DFT results

In experiments on PbS (Fm-3m), the ionisation energy is 5 eV (photoemission threshold). At the HSE06 hybrid DFT level, the orthorhombic PbS (131) surface (Cmcm, no. 63) (terminated by Pb over S, from the bulk band edges) shows a valence band maximum below the vacuum level of 5.07 eV. According to HSE06 hybrid DFT, the monoclinic Mo2DyCsO8 (10-1) surface (P2/c, no. 13) (terminated by a half layer of O over O, from the bulk band edges) (remark: 4f levels left out) has a valence band maximum below the vacuum level of 8.50 eV. According to HSE06 hybrid DFT, the orthorhombic Ni2MgO3 (103) surface (Immm, no. 71) (terminated by Ni2MgO3 over Ni2MgO3, from the bulk band edges) has a valence band maximum below the vacuum level of 5.68 eV. According to HSE06 hybrid DFT, the orthorhombic Ba3ScCO3F7 (221) surface (Cmcm, no. 63) (terminated by F over O, from the bulk band edges) has a valence band maximum below the vacuum level of 7.79 eV. At the HSE06 hybrid DFT level, the monoclinic Cs3HSe2O8 (001) surface (P21/m, no. 11) (terminated by O over Cs, from the bulk band edges) shows a valence band maximum below the vacuum level of 7.20 eV. According to r2SCAN meta-GGA, the triclinic MoZnO4 (010) surface (P-1, no. 2) (terminated by a half layer of O over ZnMoO (out of Zn2MoO2), a half layer of O and 3 O, from the bulk band edges) has a valence band maximum below the vacuum level of 7.73 eV. Experimentally, Si (Fd-3m) has an ionisation energy of 5.188 eV (single crystal). According to r2SCAN meta-GGA, the (211) surface of type-I clathrate Si (Pm-3n) (ending in half a plane of Si over half a plane of Si, half a plane of Si and Si, from the bulk band edges) has a valence band maximum below the vacuum level of 5.67 eV. At the HSE06 hybrid DFT level, the orthorhombic HfCrCuS4 (110) surface (Imma, no. 74) (terminated by a half layer of Cu over S, from the bulk band edges) shows a valence band maximum below the vacuum level of 5.88 eV. According to HSE06 hybrid DFT, the tetragonal Bi2PdFeZr2 (001) surface (I-42d, no. 122) (terminated by FePd over Zr2Bi2, from the bulk band edges) has a valence band maximum below the vacuum level of 4.41 eV. At the r2SCAN meta-GGA level, the orthorhombic AsPO5 (010) surface (P212121, no. 19) (terminated by O over O and As, from the bulk band edges) shows a valence band maximum below the vacuum level of 10.09 eV. According to HSE06 hybrid DFT, the hexagonal ReBaH9 (10-10) surface (P63/mmc, no. 194) (terminated by H over 4 H, Re and 2 H, from the bulk band edges) has a valence band maximum below the vacuum level of 8.19 eV. At the HSE06 hybrid DFT level, the monoclinic C4H4BrCsN2O3 (001) surface (P21/c, no. 14) (terminated by H over O, from the bulk band edges) shows a valence band maximum below the vacuum level of 6.59 eV. At the r2SCAN+U level, the monoclinic FeCaF5 (10-4) surface (P21/c, no. 14) (terminated by a half layer of F over a half layer of CaFeF, a half layer of F and 2 F, from the bulk band edges) shows a valence band maximum below the vacuum level of 8.11 eV. Experiment gives SnO (P4/nmm) an ionisation energy of 4.65 eV (film, p-type, measured in air, photoelectron spectroscopy in air). At the r2SCAN+rVV10 level, the orthorhombic SnO (010) surface (Pca21, no. 29) (terminated by Sn over O, from the bulk band edges) shows a valence band maximum below the vacuum level of 5.00 eV. According to HSE06 hybrid DFT, the tetragonal SrK2P4O12 (100) surface (I-4, no. 82) (terminated by O over a half layer of O, P, 3 O, P and O, from the bulk band edges) has a valence band maximum below the vacuum level of 10.40 eV. According to HSE06 hybrid DFT, the (100) surface of AgSnF5 (C2/c) (ending in F over F and AgSnF, from the bulk band edges) has a valence band maximum below the vacuum level of 8.91 eV. According to HSE06 hybrid DFT, the cubic InAuZr (100) surface (F-43m, no. 216) (terminated by a half layer of Au over ZrIn, from the bulk band edges) has a valence band maximum below the vacuum level of 4.67 eV. According to HSE06 hybrid DFT, the trigonal CoBiSeO6 (10-12) surface (P-31c, no. 163) (terminated by 3 O over O, from the bulk band edges) has a valence band maximum below the vacuum level of 7.71 eV. At the HSE06 hybrid DFT level, the hexagonal HgO (11-20) surface (terminated by HgO2 over 2 Hg, from the bulk band edges) shows a valence band maximum below the vacuum level of 7.03 eV. At the HSE06 hybrid DFT level, the (11-20) surface of rhombohedral La2NiMnO6 (R-3) (ending in O over O and O, from the bulk band edges) shows a valence band maximum below the vacuum level of 6.57 eV. At the r2SCAN+U level, the tetragonal Mn4OF6 (100) surface (P42/nmc, no. 137) (terminated by Mn2OF2 over 2 F, from the bulk band edges) shows a valence band maximum below the vacuum level of 5.28 eV. According to HSE06 hybrid DFT, the monoclinic Ag2TeS3 (010) surface (Cc, no. 9) (terminated by S over Ag, from the bulk band edges) has a valence band maximum below the vacuum level of 6.53 eV. At the HSE06 hybrid DFT level, the triclinic Cs2NiN4O12 (01-1) surface (P-1, no. 2) (terminated by O over O and 2 Cs, from the bulk band edges) shows a valence band maximum below the vacuum level of 6.97 eV. At the HSE06 hybrid DFT level, the (001) surface of MgCrO4 (C2/m) (ending in 2 O over Mg, from the bulk band edges) shows a valence band maximum below the vacuum level of 8.45 eV. According to HSE06 hybrid DFT, the beta-CuNa2P2O7 (001) surface (terminated by a half layer of CuO2 over O, from the bulk band edges) has a valence band maximum below the vacuum level of 7.70 eV. At the r2SCAN meta-GGA level, the rhombohedral PdMgO3 (10-14) surface (R3c, no. 161) (terminated by a half layer of O over O and Mg, from the bulk band edges) shows a valence band maximum below the vacuum level of 7.03 eV. According to r2SCAN meta-GGA, the tetragonal Be2Dy2GeO7 (101) surface (P-421m, no. 113) (terminated by BeO (out of BeO2) over O (out of BeO2) and DyO, from the bulk band edges) (remark: 4f levels left out) has a valence band maximum below the vacuum level of 7.49 eV. According to HSE06 hybrid DFT, the hexagonal AlInBa2O5 (10-10) surface (P63/mmc, no. 194) (terminated by a half layer of O over Ba3In2O2, 4 O and Ba2Al4O4, from the bulk band edges) has a valence band maximum below the vacuum level of 6.00 eV. According to r2SCAN+U, the rhombohedral VTiO3 (10-11) surface (R-3, no. 148) (terminated by O over V, from the bulk band edges) has a valence band maximum below the vacuum level of 3.89 eV. According to HSE06 hybrid DFT, the monoclinic Na6(PO4)2·H2O (101) surface (C2/c, no. 15) (terminated by NaO over Na, from the bulk band edges) has a valence band maximum below the vacuum level of 6.69 eV. According to r2SCAN meta-GGA, the orthorhombic ZnSeO3 (001) surface (Pbca, no. 61) (terminated by O over Zn, from the bulk band edges) has a valence band maximum below the vacuum level of 7.07 eV. According to HSE06 hybrid DFT, the monoclinic Nb13CuO33 (100) surface (C2/m, no. 12) (terminated by a half layer of O over Nb, O, a half layer of O, NbO, O, a half layer of O and NbO2, from the bulk band edges) has a valence band maximum below the vacuum level of 5.62 eV.